Computed values

Crystal; Space group; System; Theory; Result
NaHf₁₂Ru₁₀Bi₄; #123; -; r2SCAN meta-GGA; net magnetization 0.0 μ_B/atom
(001)-oriented LaNiGa surface; #129; spin polarisation off; r2SCAN meta-GGA; electron work function 2.2 eV
La3YO6; Ia-3; (110) surface; r2SCAN meta-GGA; surface formation energy 1.0 J/m2
(011̄2)-oriented α-Fe₂O₃ surface; #167; slab: large; the study of adsorption in HSE06+D4 (starting from r²SCAN's structures); HSE06+D4 adsorption energy of hydrogen -0.75 eV
Cr₇IrTa₈O₃₂; #2; -; r²SCAN+U; "calculated density 8.07 g cm⁻³; E_hull (compound itself excluded from the hull) 36 meV atom⁻¹"
(041)-oriented Pd₄PtIn₂Al surface; #55; -; r²SCAN+rVV10; electron work function 4.8 eV
brownmillerite-type Sr₂FeScO₅; -; -; r²SCAN+U; "max. atomic moment 3.70 μB; spontaneous magnetization 0.00 T; energy of the lowest non-ferromagnetic order relative to the ferromagnetic state -127 meV per magnetic atom"
Lu2Co2Ga; Immm; -; DFT (PBEsol); "modulus of rigidity 45 GPa; Young's modulus 121 GPa"